Calculated properties

| formula | case | functional | remark | binding energy (positive if bound) relative to interstitial H 6.0 Å into the amorphous InGaZnO4, Fermi level at the VBM of amorphous InGaZnO4 [eV] | E_b (positive if bound) vs. interstitial H 6.0 Å into amorphous InGaZnO4, E_F at mid-gap of amorphous InGaZnO4 [eV] | energy to release H to an interstitial site 6.0 Å into amorphous InGaZnO4, Fermi level at the CBM of amorphous InGaZnO4 [eV] |
|---|---|---|---|---|---|---|
| near-interface Sn_Ga plus H in an a-SiO2/a-InGaZnO4 stack | z = 6.3 Å into amorphous InGaZnO4, with z = 0 at interface 1 | DFT-r2SCAN | one site in one model; an unsure charge correction; not checked against measurements | -0.07 | -0.07 | -0.07 |